At the r2SCAN level, Ta4WGa3C (space group P6_322) shows a density of 14.05 g cm⁻³, a formation energy ΔEcp relative to the most competing phases of 6 meV per atom, a cohesive energy of the solid of 6.62 eV per atom and an electronic density of states at the Fermi level N(EF) of 0.45 per eV per atom. At the r2SCAN level, Ta3O (space group R-3c) shows a density of 15.76 g cm⁻³, a formation energy ΔEcp relative to the most competing phases of 210 meV per atom, a cohesive energy of the solid of 7.57 eV per atom and an electronic density of states at the Fermi level N(EF) of 0.63 per eV per atom. According to r2SCAN, TaNi2Pt (space group I4/mmm) has a density of 15.43 g cm⁻³, a formation energy ΔEcp relative to the most competing phases of 53 meV per atom, a cohesive energy of the solid of 6.19 eV per atom and an electronic density of states at the Fermi level N(EF) of 0.36 per eV per atom. At the r2SCAN+rVV10 level, LiCu4B10C10N10I5 (space group Pm) shows a density of 3.57 g cm⁻³. According to r2SCAN, La6YCd (space group Fm-3m) has a density of 6.28 g cm⁻³, a cohesive energy of the solid of 3.66 eV per atom and an electronic density of states at the Fermi level N(EF) of 1.06 per eV per atom. According to HSE06, HfTa3SiB3O16 (space group P-4m2) has a density of 7.74 g cm⁻³ and a formation energy ΔEcp relative to the most competing phases of 46 meV per atom. At the r2SCAN level, A15 Mo3Ir shows a density of 13.00 g cm⁻³, a formation energy ΔEcp relative to the most competing phases of 72 meV per atom, a cohesive energy of the solid of 6.08 eV per atom and an electronic density of states at the Fermi level N(EF) of 1.09 per eV per atom. At the r2SCAN level, Ti2RuO6 (space group P42/mnm) shows a density of 5.13 g cm⁻³, a formation energy ΔEcp relative to the most competing phases of 58 meV per atom and a cohesive energy of the solid of 6.19 eV per atom. According to r2SCAN+rVV10, Y2MnTe7 (space group Cmcm) has a density of 6.15 g cm⁻³, a formation energy ΔEcp relative to the most competing phases of 6 meV per atom, a cohesive energy of the solid of 3.94 eV per atom and an electronic density of states at the Fermi level N(EF) of 0.15 per eV per atom. At the r2SCAN level, Bi2Zn3O6 (space group I-43m) shows a density of 6.06 g cm⁻³ and a formation energy ΔEcp relative to the most competing phases of 72 meV per atom. According to r2SCAN, Zr5ReOs4 (space group R-3m) has a density of 13.26 g cm⁻³, a formation energy ΔEcp relative to the most competing phases of 0 meV per atom, a cohesive energy of the solid of 7.37 eV per atom and an electronic density of states at the Fermi level N(EF) of 0.24 per eV per atom. According to r2SCAN, La5Ir3 (space group P4/ncc) has a density of 9.72 g cm⁻³, a formation energy ΔEcp relative to the most competing phases of -11 meV per atom, a cohesive energy of the solid of 5.86 eV per atom and an electronic density of states at the Fermi level N(EF) of 0.82 per eV per atom. At the r2SCAN level, Ni3Sc12N12H2 (space group Immm) shows a density of 4.72 g cm⁻³, a formation energy ΔEcp relative to the most competing phases of 38 meV per atom, a cohesive energy of the solid of 6.06 eV per atom and an electronic density of states at the Fermi level N(EF) of 0.09 per eV per atom. According to r2SCAN+rVV10, Ag2GeTe3 (space group Cmc2_1) has a density of 6.04 g cm⁻³, a formation energy ΔEcp relative to the most competing phases of 19 meV per atom and a cohesive energy of the solid of 3.03 eV per atom. According to r2SCAN, SrNd2B15H2 (space group P4/mmm) has a density of 4.37 g cm⁻³, a formation energy ΔEcp relative to the most competing phases of 23 meV per atom and an electronic density of states at the Fermi level N(EF) of 0.08 per eV per atom. According to r2SCAN, metaboric acid (HBO2) (space group Pna2_1) has a density of 2.65 g cm⁻³, a formation energy ΔEcp relative to the most competing phases of 62 meV per atom and a cohesive energy of the solid of 5.50 eV per atom. Measurements on HBO2 (cubic, P-43n) find a density of 2.486 g/cm³ (298 K). According to optB86b-vdW, boron monosulfide (BS) (space group P2/m) has a density of 2.48 g cm⁻³ and a formation energy ΔEcp relative to the most competing phases of 31 meV per atom. At the r2SCAN+rVV10 level, In5F12 (space group Im-3) shows a density of 4.52 g cm⁻³, a formation energy ΔEcp relative to the most competing phases of 101 meV per atom, a cohesive energy of the solid of 3.98 eV per atom and an electronic density of states at the Fermi level N(EF) of 0.12 per eV per atom. According to r2SCAN, B1 indium monoselenide has a density of 6.39 g cm⁻³, a formation energy ΔEcp relative to the most competing phases of 134 meV per atom, a cohesive energy of the solid of 3.01 eV per atom and an electronic density of states at the Fermi level N(EF) of 0.51 per eV per atom. As measured, InSe (phase not stated) has a density of 5560 kg/m³. According to r2SCAN, Ag3Ge5P6 (space group I-43m) has a density of 5.21 g cm⁻³, a formation energy ΔEcp relative to the most competing phases of -13 meV per atom and a cohesive energy of the solid of 3.50 eV per atom. At the PBEsol level, Y3SiSe2 (space group I4/mmm) shows a density of 5.34 g cm⁻³, a formation energy ΔEcp relative to the most competing phases of 32 meV per atom and an electronic density of states at the Fermi level N(EF) of 0.37 per eV per atom. At the r2SCAN level, silicon sesquioxide (Si2O3) (space group P6_322) shows a density of 2.27 g cm⁻³ and a cohesive energy of the solid of 6.16 eV per atom. According to r2SCAN, Nd3Ni2B2N3 (space group I4/mmm) has a density of 7.64 g cm⁻³, a formation energy ΔEcp relative to the most competing phases of -4 meV per atom and an electronic density of states at the Fermi level N(EF) of 0.36 per eV per atom. At the r2SCAN level, Cu2In3Al (space group P4/nmm) shows a density of 7.10 g cm⁻³, a formation energy ΔEcp relative to the most competing phases of 38 meV per atom, a cohesive energy of the solid of 3.18 eV per atom and an electronic density of states at the Fermi level N(EF) of 0.29 per eV per atom. According to r2SCAN, Cu2CdSiTe2S2 (space group C2) has a density of 5.25 g cm⁻³, a formation energy ΔEcp relative to the most competing phases of 58 meV per atom and a cohesive energy of the solid of 3.40 eV per atom. According to r2SCAN+rVV10, Ca2MgBi2 (space group Pm) has a density of 5.66 g cm⁻³, a formation energy ΔEcp relative to the most competing phases of 18 meV per atom and a cohesive energy of the solid of 3.15 eV per atom. At the r2SCAN+U level, lead nickel vanadate (PbNi2V2O8) (space group I4_1cd) shows a density of 5.83 g cm⁻³ and a formation energy ΔEcp relative to the most competing phases of -12 meV per atom. At the r2SCAN level, KNaTaWO6 (space group P4/mmm) shows a density of 7.14 g cm⁻³, a formation energy ΔEcp relative to the most competing phases of 13 meV per atom, a cohesive energy of the solid of 6.09 eV per atom and an electronic density of states at the Fermi level N(EF) of 0.09 per eV per atom. At the r2SCAN level, aluminium phosphide (AlP) (space group Iba2) shows a density of 2.28 g cm⁻³, a formation energy ΔEcp relative to the most competing phases of 56 meV per atom and a cohesive energy of the solid of 4.18 eV per atom. When AlP (F-43m) is measured, the cohesive energy is 4.26 eV per atom (bulk 3D crystal). When AlP (cubic, F-43m) is measured, the density is 2.4 g/cm³ (300 K). According to PBEsol, Sc2HfTiN4 (space group R-3m) has a density of 7.23 g cm⁻³, a formation energy ΔEcp relative to the most competing phases of 25 meV per atom and an electronic density of states at the Fermi level N(EF) of 0.27 per eV per atom. According to r2SCAN, RbNaMgSb (space group P4/nmm) has a density of 2.95 g cm⁻³, a formation energy ΔEcp relative to the most competing phases of 41 meV per atom, a cohesive energy of the solid of 2.04 eV per atom and an electronic density of states at the Fermi level N(EF) of 0.15 per eV per atom. At the r2SCAN level, BeB2S4 (space group I-4) shows a density of 2.66 g cm⁻³ and a cohesive energy of the solid of 4.67 eV per atom.